Simulation summary

DFT (LDA) gives strontium metasilicate (P212121) an effective mass of electrons of 0.43 m₀.
r²SCAN+D3(BJ)-ATM gives Pt2CdZnMg2O8 (Imm2) an effective mass of electrons of 0.47 m₀.
DFT (LDA) gives LiRbH2I4 (I222) (remark: doubtful) an effective mass of electrons of 0.34 m₀.
DFT-PBEsol gives ZnBeS2 (Pmc21) (remark: doubtful) an effective mass of electrons of 0.38 m₀.
SOGGA gives lead antimonate (C2/m) (remark: doubtful) an effective mass of electrons of 0.52 m₀.
DFT (LDA) predicts that Ga2Al2B2Sb3P3 (C2) has an effective mass of electrons of 0.29 m₀.
DFT-PBEsol predicts that Zn3CdSi2O8 (R-3m) has an effective mass of electrons of 0.29 m₀.
r²SCAN+rVV10+SOC predicts that RhLiNa2Cl6 (R3) (remark: doubtful) has an effective mass of electrons of 3.95 m₀.
DFT-PBEsol gives SnCdPb4Te6 (P-3m1) (remark: doubtful) an effective mass of electrons of 0.12 m₀.
DFT-PBEsol gives Pt2HfO6 (P-31m) (remark: doubtful) an effective mass of electrons of 0.79 m₀.
DFT-HSE06 gives CdAl4Sb4Se (R3m) an effective mass of electrons of 0.15 m₀.
TASK predicts that Hg2Cd2S3Se (Pmm2) has an effective mass of electrons of 0.12 m₀.
SCAN+rVV10 gives ZnBaOSe (P63mc) an effective mass of electrons of 0.22 m₀.
DFT-PBEsol gives Zn2Cd2MgS5 (R3m) an effective mass of electrons of 0.16 m₀.
r²SCAN+D3(BJ) predicts that Mg2Ge2PSb3 (C2) (remark: doubtful) has an effective mass of electrons of 0.29 m₀.
DFT-r2SCAN predicts that BeK2Rb2AsP (R3m) has an effective mass of electrons of 0.30 m₀.
DFT-r2SCAN gives Pb5S3Se2 (R-3m) (remark: doubtful) an effective mass of electrons of 0.16 m₀.
SG4 gives ordered Ba0.25Ca0.75Se (P4/mmm) an effective mass of electrons of 0.38 m₀.
DFT (LDA) predicts that TiCu4Te4 (I-42m) has an effective mass of electrons of 0.77 m₀.
DFT-HSE06 gives Mg2Sb2O7 (C2/m) an effective mass of electrons of 0.37 m₀.
HSEsol+SOC predicts that AgCsO2 (C2/c) (remark: doubtful) has an effective mass of electrons of 1.90 m₀.
TASK predicts that KB2NbO6 (R-3) (remark: doubtful) has an effective mass of electrons of 1.40 m₀.
DFT-HSE06 gives Ba4SbSe2Br (I4/mmm) (remark: doubtful) an effective mass of electrons of 0.38 m₀.
DFT-r2SCAN predicts that Zn2Hg2MgSe5 (I-4m2) has an effective mass of electrons of 0.09 m₀.
DFT-PBEsol predicts that Li2Nb2Se3O (P3m1) has an effective mass of electrons of 0.56 m₀.
HLE17 gives Al3Ga2P2As3 (R3m) an effective mass of electrons of 0.16 m₀.
N12 gives SrBaLi2P2 (P-3m1) an effective mass of electrons of 0.45 m₀.
DFT-PBEsol predicts that Al2Ga3LuP6 (P3m1) has an effective mass of electrons of 0.84 m₀.
DFT (LDA) predicts that GaLiGeSeS3 (P1) (remark: doubtful) has an effective mass of electrons of 0.94 m₀.
GAM predicts that Cs4Br3I (Cmmm) has an effective mass of electrons of 0.36 m₀.
DFT-PBEsol gives Ga2MgGeN4 (Pmm2) an effective mass of electrons of 0.18 m₀.
TASK gives TaCsOBr4 (C2) an effective mass of electrons of 3.32 m₀.